## rhombohedral YOF (R-3m, no. 166), As(O) center
DD-RSH-CAM results
nearest-neighbor As-O distance (charge state +7): 1.71 Å
displacement of As from the lattice site in charge state +7: 2.55 Å
nearest-neighbor As-O distance (charge state +5): 1.74 Å
displacement of As from the lattice site in charge state +5: 2.48 Å
nearest-neighbor As-O distance (charge state +3): 1.82 Å
displacement of As from the lattice site in charge state +3: 2.77 Å